First-principles data

Compound; Space group; Theory; Result
Zr4C2SbTe; P-6m2; DFT (r2SCAN); "mean Bader basin volume (Zr) 13.8 Å³; mean Bader basin volume (C) 15.9 Å³; mean Bader basin volume (Sb) 29.5 Å³; mean Bader basin volume (Te) 28.7 Å³"
anti-PbCl2-type Cs2Se; -; DFT (r2SCAN); r2SCAN gap without the coupling 2.59 eV
Co3La4; R-3m; DFT (r2SCAN); states at the Fermi level 0.35 per eV per atom
Rh2AgSe4; Fd-3m; DFT (r2SCAN); "states at the Fermi level per eV per atom of its element (Ag 4d) 0.33; states at the Fermi level per eV per atom of its element (Rh 4d) 0.67; states at the Fermi level per eV per atom of its element (Se 4p) 0.84"